First-principles data

Sc6Ga2O in Fm-3m; DFT (LDA); average volume per atom 17.3 Å^3/atom
LiAgHgSnS3Te in P1; DFT-PBEsol; average volume per atom 25.0 Å^3/atom